crystal, case, method, ¹⁴N isotropic hyperfine coupling constant [MHz], ¹⁴N anisotropic hyperfine constant b (A∥ = a + 2b) [MHz], ¹⁴N quadrupole coupling constant e²qQ/h [MHz], spin-up minus spin-down electron count in the atom's Voronoi cell [electrons]
AlN, "defect pair of a substitutional Ti impurity at the Al site and a substitutional Li impurity at the Al site (Ti_Al–Li_Al), charge -2, spin 1/2, about Cs symmetry, nucleus: N with 3 Al at 1.86 to 1.87 Å and 1 Ti at 2.16 Å, 2.16 Å from the atom with the most spin", DD-PBE0 on HSE06 geometries, -2.99, 1.03, 0.19, 0.027